## amorphous In-Ga-Zn oxide (In:Ga:Zn = 1:3:6), O atom (bonded to 1 In, 1 Ga and 1 Zn; 3.60 Å from the defect) at an O vacancy (charge 0; the missing O was bonded to 1 In, 1 Ga and 2 Zn; nearest metals In at 1.6 Å, Ga at 1.9 Å, Zn at 2.1 Å, Zn at 2.1 Å and Zn at 3.5 Å)
r2SCAN meta-GGA results
remark: not checked against measurements; a learned potential made the glass; with the core hole its sign may differ
initial-state ΔBE(O 1s) vs. the O mean in the defect-free film: 0.19 eV
ΔEB(O 1s, initial state) with respect to the same site in the defect-free cell: 0.07 eV

## amorphous indium zinc oxide with an atomic In:Zn ratio of 2:1, O atom (bonded to 3 In and 1 Zn; 3.16 Å from the defect) at an O vacancy (charge +2; the missing O was bonded to 3 In and 1 Zn; nearest metals In at 2.3 Å, In at 2.5 Å, In at 2.6 Å, In at 2.8 Å and Zn at 2.9 Å)
r2SCAN meta-GGA results
remark: not checked against measurements; a learned potential made the glass; includes a lasting rearrangement of the glass; without the cell's charged background, about 0.2 eV higher per unit of positive charge; with the core hole its sign may differ
initial-state ΔBE(O 1s) vs. the O mean in the defect-free film: 0.30 eV
ΔEB(O 1s, initial state) with respect to the same site in the defect-free cell: -0.01 eV

## amorphous gallium zinc oxide with an atomic Ga:Zn ratio of 1:1, O atom (bonded to 1 Ga and 3 Zn; 3.28 Å from the defect) at an O vacancy holding one H (charge -1; as H on metal; the missing O was bonded to 1 Ga and 3 Zn; nearest metals Zn at 1.7 Å, Zn at 1.9 Å, Ga at 2.2 Å, Zn at 2.6 Å and Ga at 3.2 Å)
r2SCAN meta-GGA results
remark: not checked against measurements; a learned potential made the glass; metals trap two of the electrons; without the cell's charged background, about 0.2 eV higher per unit of positive charge; with the core hole its sign may differ
initial-state ΔBE(O 1s) vs. the O mean in the defect-free film: -0.66 eV
ΔEB(O 1s, initial state) with respect to the same site in the defect-free cell: -0.33 eV

## amorphous gallium zinc oxide with an atomic Ga:Zn ratio of 2:1, O atom (bonded to 2 Ga and 1 Zn; 3.32 Å from the defect) at interstitial H (charge -1; as H on metal; nearest metals Ga at 1.6 Å, Zn at 1.8 Å, Ga at 3.0 Å, Ga at 3.1 Å and Ga at 3.2 Å)
r2SCAN meta-GGA results
remark: not checked against measurements; a learned potential made the glass; usually not the lowest form at this charge; includes a lasting rearrangement of the glass; without the cell's charged background, about 0.2 eV higher per unit of positive charge; with the core hole its sign may differ
initial-state ΔBE(O 1s) vs. the O mean in the defect-free film: -0.59 eV
ΔEB(O 1s, initial state) with respect to the same site in the defect-free cell: -0.07 eV

## amorphous indium gallium zinc oxide with an atomic ratio of In:Ga:Zn = 2:1:3, O atom (bonded to 1 In and 3 Zn; 3.31 Å from the defect) at an O vacancy (charge 0; the missing O was bonded to 1 In, 1 Ga and 1 Zn; nearest metals Ga at 1.7 Å, Zn at 1.7 Å, In at 2.2 Å, In at 3.0 Å and Zn at 3.3 Å)
r2SCAN meta-GGA results
remark: not checked against measurements; a learned potential made the glass; with the core hole its sign may differ
initial-state ΔBE(O 1s) vs. the O mean in the defect-free film: 0.08 eV
ΔEB(O 1s, initial state) with respect to the same site in the defect-free cell: -0.09 eV

## amorphous indium zinc oxide with an atomic In:Zn ratio of 5:1, O atom (bonded to 4 In; 3.25 Å from the defect) at interstitial H (charge -1; as H on metal; nearest metals In at 1.7 Å, In at 1.8 Å, In at 2.7 Å, Zn at 3.4 Å and Zn at 3.6 Å)
r2SCAN meta-GGA results
remark: not checked against measurements; a learned potential made the glass; usually not the lowest form at this charge; without the cell's charged background, about 0.2 eV higher per unit of positive charge; with the core hole its sign may differ
initial-state ΔBE(O 1s) vs. the O mean in the defect-free film: 0.21 eV
ΔEB(O 1s, initial state) with respect to the same site in the defect-free cell: -0.08 eV

## amorphous indium zinc oxide with an atomic In:Zn ratio of 1:2, O atom (bonded to 1 In and 3 Zn; 3.95 Å from the defect) at interstitial H (charge -1; as a hydroxyl; nearest metals Zn at 2.7 Å, In at 2.7 Å, Zn at 2.8 Å, Zn at 3.1 Å and Zn at 3.1 Å)
r2SCAN meta-GGA results
remark: not checked against measurements; a learned potential made the glass; it may ionize in a larger cell; metals trap two of the electrons, and in HSE06 such forms are almost never as stable as charge +1; includes a lasting rearrangement of the glass; without the cell's charged background, about 0.2 eV higher per unit of positive charge; with the core hole its sign may differ
initial-state ΔBE(O 1s) vs. the O mean in the defect-free film: 0.23 eV
ΔEB(O 1s, initial state) with respect to the same site in the defect-free cell: -0.23 eV

## amorphous indium gallium zinc oxide with an atomic ratio of In:Ga:Zn = 1:1:2, O atom (bonded to 1 In, 1 Ga and 1 Zn; 2.83 Å from the defect) at interstitial H (charge -1; as a hydroxyl; nearest metals Ga at 2.3 Å, Zn at 2.4 Å, In at 3.0 Å, Ga at 3.1 Å and In at 3.1 Å)
r2SCAN meta-GGA results
remark: not checked against measurements; a learned potential made the glass; it may ionize in a larger cell; metals trap two of the electrons, and in HSE06 such forms are almost never as stable as charge +1; without the cell's charged background, about 0.2 eV higher per unit of positive charge; with the core hole its sign may differ
initial-state ΔBE(O 1s) vs. the O mean in the defect-free film: -0.39 eV
ΔEB(O 1s, initial state) with respect to the same site in the defect-free cell: -0.22 eV

## amorphous InGaZnO4 of low density (5.24 g/cm³), O atom (bonded to 1 In, 2 Ga and 1 Zn; 2.87 Å from the defect) at an O vacancy with one H 3.9 Å away (charge -1; as H on metal; the missing O was bonded to 2 In and 1 Ga; the metals nearest to the vacant site are In at 1.6 Å, In at 2.0 Å, In at 2.9 Å, In at 3.5 Å and Ga at 3.5 Å)
r2SCAN meta-GGA results
remark: not checked against measurements; a learned potential made the glass; metals trap two of the electrons, and in HSE06 such forms are almost never as stable as charge +1; without the cell's charged background, about 0.2 eV higher per unit of positive charge; with the core hole its sign may differ
initial-state ΔBE(O 1s) vs. the O mean in the defect-free film: 0.47 eV
ΔEB(O 1s, initial state) with respect to the same site in the defect-free cell: -0.09 eV

## amorphous gallium zinc oxide with an atomic Ga:Zn ratio of 1:2, O atom (bonded to 2 Ga and 1 Zn; 3.69 Å from the defect) at interstitial H (charge -1; as a hydroxyl; nearest metals Ga at 2.3 Å, Ga at 2.5 Å, Ga at 2.5 Å, Zn at 3.0 Å and Zn at 3.5 Å)
r2SCAN meta-GGA results
remark: not checked against measurements; a learned potential made the glass; metals trap two of the electrons, and in HSE06 such forms are almost never as stable as charge +1; without the cell's charged background, about 0.2 eV higher per unit of positive charge; with the core hole its sign may differ
initial-state ΔBE(O 1s) vs. the O mean in the defect-free film: 0.05 eV
ΔEB(O 1s, initial state) with respect to the same site in the defect-free cell: 0.05 eV

## amorphous indium gallium zinc oxide with an atomic ratio of In:Ga:Zn = 1:2:1, O atom (neighbours Ga at 1.83 Å (which has 4 O), In at 2.10 Å (5 O), In at 2.16 Å (5 O)), defect-free, quenched sample 7
r2SCAN meta-GGA results
remark: not checked against measurements; a learned potential made the glass
initial-state ΔBE(O 1s) vs. the O mean in the defect-free film: -0.14 eV

## amorphous indium gallium oxide with an atomic In:Ga ratio of 3:1, O atom (bonded to 4 In; 2.75 Å from the defect) at interstitial H (charge +1; as a hydroxyl; nearest metals Ga at 2.4 Å, In at 2.6 Å, In at 2.7 Å, In at 2.8 Å and In at 3.1 Å)
r2SCAN meta-GGA results
remark: not checked against measurements; a learned potential made the glass; without the cell's charged background, about 0.2 eV higher per unit of positive charge; with the core hole its sign may differ
initial-state ΔBE(O 1s) vs. the O mean in the defect-free film: -0.17 eV
ΔEB(O 1s, initial state) with respect to the same site in the defect-free cell: 0.17 eV